{"formula": "tetragonal Ti3Si3Mo2Ru4", "sg": "I4/mmm, no. 139", "xc": "rVV10", "remark": "doubtful: it includes the strain energy of another functional's geometry", "energy relative to the composition-weighted average of Ti3MoRu2 and Si3MoRu2 in their P4/mmm forms [meV per atom]": -135.9}
{"formula": "tetragonal Ti5SiMo2Ru4", "sg": "I4/mmm, no. 139", "xc": "rVV10", "remark": "doubtful: it includes the strain energy of another functional's geometry", "energy relative to the composition-weighted average of Ti3MoRu2 and Si3MoRu2 in their P4/mmm forms [meV per atom]": -31.51}